First-principles data

Crystal; Space group; Method; ΔE_mix vs. P3m1 MgCdSnS3 and P3m1 MgCdSnSe3 [meV/atom]
MgCdSnSe2S; Cm; HSE06; 5.833